polar orthorhombic (Pca21) Hf0.5Zr0.5O2 with Zn on 3.12% of the cation sites and compensating vacancies on 1.56% of the O sites, (111) film at +2% biaxial strain, one quasi-random Zr16Hf15ZnO63 cell, uniform polarization reversal with oxygen crossing the cation planes, through Pbcm | r2SCAN+rVV10 | mean anion travel with respect to the cation sublattice: 0.760 angstrom | effective anion charge averaged over the switching path: -2.01 e
polar o-Hf₀.₇₅Zr₀.₂₅O₂ with 6.25% of the cations replaced by Gd and 1.56% of the O sites left vacant as compensation, stress-free, one Hf₂₃Zr₇Gd₂O₆₃ SQS, homogeneous ferroelectric reversal, oxygen shifting across the cation planes via the Pbcm phase | r2SCAN+rVV10 | mean anion travel with respect to the cation sublattice: 0.700 angstrom | effective anion charge averaged over the switching path: -2.03 e
Ce-alloyed polar Pca2₁ Hf₀.₅Zr₀.₅O₂ with Ce on 12.5% of cation sites, (001)-oriented film at -2% epitaxial strain, biaxial, one Hf₁₄Zr₁₄Ce₄O₆₄ special quasirandom structure, uniform switching through the t-phase | r2SCAN+rVV10 | mean anion travel with respect to the cation sublattice: 0.556 angstrom | effective anion charge averaged over the switching path: -2.02 e
Sn-alloyed polar Pca2₁ Hf₀.₅Zr₀.₅O₂ with Sn on 6.25% of cation sites, (111) film, 0% biaxial strain, Hf₁₅Zr₁₅Sn₂O₆₄ SQS cell, homogeneous polarization switching via Pbcm with O crossing the cation planes | r2SCAN+rVV10 | mean anion travel with respect to the cation sublattice: 0.706 angstrom | effective anion charge averaged over the switching path: -2.04 e
Ti-alloyed polar Pca2₁ HfO₂ with Ti on 12.5% of cation sites, (111) layer under equibiaxial strain of -2%, one Hf₂₈Ti₄O₆₄ special quasi-random cell, domain-wall-free switching with interchange of spacer and polar sublayers | r2SCAN+rVV10 | mean anion travel with respect to the cation sublattice: 0.606 angstrom | effective anion charge averaged over the switching path: -1.97 e
w-Al₀.₆₇Sc₀.₃₃N with 4.17% As on the anion sublattice, 0 GPa, one Al₃₂Sc₁₆N₄₆As₂ quasirandom supercell, spatially uniform +P to −P switching through P6_3/mmc | r2SCAN+rVV10 | mean anion travel with respect to the cation sublattice: 1.098 angstrom | effective anion charge averaged over the switching path: -2.98 e
polar o-ZrO₂ with 12.5% of the cations replaced by Ga and 3.12% of the O sites left vacant as compensation, (111) film, +2% biaxial strain, Zr₂₈Ga₄O₆₂ SQS cell, homogeneous polarization switching via Pbcm with O crossing the cation planes | r2SCAN+rVV10 (remark: the polar phase is strongly distorted; includes an atom's hop to another site) | mean anion travel with respect to the cation sublattice: 0.913 angstrom | effective anion charge averaged over the switching path: -2.01 e
polar o-ZrO₂ with 6.25% of the cations replaced by La and 1.56% of the O sites left vacant as compensation, (001)-oriented film at 0% epitaxial strain, biaxial, one Zr₃₀La₂O₆₃ special quasirandom structure, uniform switching through the t-phase | r2SCAN+rVV10 | mean anion travel with respect to the cation sublattice: 0.492 angstrom | effective anion charge averaged over the switching path: -1.97 e
Ba,Mo-codoped polar orthorhombic ZrO₂ (Pca2₁) with 3.12% Ba and 3.12% Mo on the cation sites, stress-free cell, one SQS of composition Zr₃₀BaMoO₆₄, uniform +P to -P reversal, polar ↔ spacer layers | r2SCAN+rVV10 | mean anion travel with respect to the cation sublattice: 0.565 angstrom | effective anion charge averaged over the switching path: -1.96 e
Hf₀.₅Zr₀.₅O₂ in the polar orthorhombic Pca2_1 structure with Se substituted on 3.12% of the anion sites, stress-free, one Hf₁₆Zr₁₆O₆₂Se₂ SQS, homogeneous ferroelectric reversal, oxygen shifting across the cation planes via the Pbcm phase | r2SCAN+rVV10 | mean anion travel with respect to the cation sublattice: 0.585 angstrom | effective anion charge averaged over the switching path: -2.06 e
wurtzite AlN with Ca on 8.33% of the cation sites and Ti on 8.33% of the cation sites, (0001) film at +2% biaxial strain, one quasi-random Al40Ca4Ti4N48 cell, uniform polarization reversal through the layered hexagonal structure | r2SCAN+rVV10 | mean anion travel with respect to the cation sublattice: 1.062 angstrom | effective anion charge averaged over the switching path: -3.08 e
polar orthorhombic (Pca21) ZrO2 with Ce on 12.5% of the cation sites, (001) film at -2% biaxial strain, one quasi-random Zr28Ce4O64 cell, uniform polarization reversal with the polar and spacer layers swapping roles | r2SCAN+rVV10 | mean anion travel with respect to the cation sublattice: 0.553 angstrom | effective anion charge averaged over the switching path: -2.03 e
polar orthorhombic (Pca21) Hf0.5Zr0.5O2 with Ta on 12.5% of the cation sites and N on 6.25% of the anion sites, stress-free, one quasi-random Hf14Zr14Ta4O60N4 cell, uniform polarization reversal through the tetragonal structure | r2SCAN+rVV10 (remark: the tetragonal structure is distorted) | mean anion travel with respect to the cation sublattice: 0.573 angstrom | effective anion charge averaged over the switching path: -1.97 e
Pca2₁ ZrO₂ with 3.12% La on cation sites and 1.56% Cl on anion sites, σ = 0, Zr₃₁LaO₆₃Cl SQS (one configuration), homogeneous P reversal through P4_2/nmc | r2SCAN+rVV10 | mean anion travel with respect to the cation sublattice: 0.585 angstrom | effective anion charge averaged over the switching path: -1.91 e
HfO₂ in the polar orthorhombic Pca2_1 structure with Se substituted on 3.12% of the anion sites, polar–spacer layer exchange pathway, uniform ferroelectric switching in a Hf₃₂O₆₂Se₂ supercell at zero stress | r2SCAN+rVV10 | mean anion travel with respect to the cation sublattice: 0.625 angstrom | effective anion charge averaged over the switching path: -1.94 e
polar orthorhombic (Pca21) Hf0.5Zr0.5O2 with Ga on 12.5% of the cation sites and compensating vacancies on 3.12% of the O sites, (001) film at -2% biaxial strain, one quasi-random Hf14Zr14Ga4O62 cell, uniform polarization reversal through the tetragonal structure | r2SCAN+rVV10 (remark: the tetragonal structure is distorted) | mean anion travel with respect to the cation sublattice: 0.477 angstrom | effective anion charge averaged over the switching path: -2.01 e
Pca2₁ Hf₀.₅Zr₀.₅O₂ with 6.25% Al on cation sites and 3.12% H on anion sites, stress-free, one Hf₁₅Zr₁₅Al₂O₆₂H₂ SQS, homogeneous ferroelectric reversal, oxygen shifting across the cation planes via the Pbcm phase | r2SCAN+rVV10 | mean anion travel with respect to the cation sublattice: 0.767 angstrom | effective anion charge averaged over the switching path: -1.99 e
polar o-Hf₀.₅Zr₀.₅O₂ with 6.25% of the cations replaced by Ca and 3.12% of the O sites left vacant as compensation, (001)-oriented film at 0% epitaxial strain, biaxial, one Hf₁₅Zr₁₅Ca₂O₆₂ special quasirandom structure, uniform switching through the t-phase | r2SCAN+rVV10 | mean anion travel with respect to the cation sublattice: 0.462 angstrom | effective anion charge averaged over the switching path: -1.97 e
wurtzite ZnO alloyed with Cd at 8.33% of the cation sites, (0001)-oriented film at +3% epitaxial strain, biaxial, one Zn₄₄Cd₄O₄₈ special quasirandom structure, uniform switching through the hexagonal layered (h-BN-type) phase | r2SCAN+rVV10 | mean anion travel with respect to the cation sublattice: 1.019 angstrom | effective anion charge averaged over the switching path: -2.09 e
Sr,Mo-codoped polar orthorhombic ZrO₂ (Pca2₁) with 6.25% Sr and 6.25% Mo on the cation sites, stress-free, one Zr₂₈Sr₂Mo₂O₆₄ SQS, homogeneous ferroelectric reversal, oxygen shifting across the cation planes via the Pbcm phase | r2SCAN+rVV10 | mean anion travel with respect to the cation sublattice: 0.738 angstrom | effective anion charge averaged over the switching path: -2.01 e
Ca,Ta-codoped polar orthorhombic Hf₀.₅Zr₀.₅O₂ (Pca2₁) with 6.25% Ca and 12.5% Ta on the cation sites, stress-free, one Hf₁₃Zr₁₃Ta₄Ca₂O₆₄ SQS, homogeneous ferroelectric reversal, oxygen shifting across the cation planes via the Pbcm phase | r2SCAN+rVV10 | mean anion travel with respect to the cation sublattice: 0.698 angstrom | effective anion charge averaged over the switching path: -2.04 e
Ce-alloyed polar Pca2₁ HfO₂ with Ce on 12.5% of cation sites, (001) film, +2% biaxial strain, Hf₂₈Ce₄O₆₄ SQS cell, homogeneous polarization switching via Pbcm with O crossing the cation planes | r2SCAN+rVV10 | mean anion travel with respect to the cation sublattice: 0.764 angstrom | effective anion charge averaged over the switching path: -2.11 e
Ca,Nb-codoped polar orthorhombic HfO₂ (Pca2₁) with 3.12% Ca and 6.25% Nb on the cation sites, stress-free, one Hf₂₉Nb₂CaO₆₄ SQS, homogeneous ferroelectric reversal, oxygen shifting across the cation planes via the Pbcm phase | r2SCAN+rVV10 | mean anion travel with respect to the cation sublattice: 0.687 angstrom | effective anion charge averaged over the switching path: -2.03 e
Pca2₁ ZrO₂, (011) thin film, -3% biaxial misfit strain, collective polarization reversal with the roles of the polar and spacer layers interchanged | r2SCAN+rVV10 | mean anion travel with respect to the cation sublattice: 0.609 angstrom | effective anion charge averaged over the switching path: -2.01 e